Compound & Case & Method & Remark & Ru 3d5/2 BE shift from the substrate signal [eV] & Initial-state contribution to the Ru 3d5/2 core-level shift relative to the substrate peak [eV] & Final-state contribution to the Ru 3d5/2 core-level shift relative to the substrate peak [eV] \\
\hline
RuAl(110) (clean surface) & surface Ru atom (bonded to H, 6 Al and 4 Ru, and to C of the adsorbate; level with the adsorbate-free surface's top heavy atom) beside reacted SiMe3(NHSiMe3) (split into C5H16NSi2 (on Ru) and CH3 (on Ru)), coverage 1.00 per nm² & r2SCAN ΔSCF on r2SCAN+rVV10 geometries & its lab check passed, but had no case like this; other products may be lower & 0.15 & 0.20 & -0.05 \\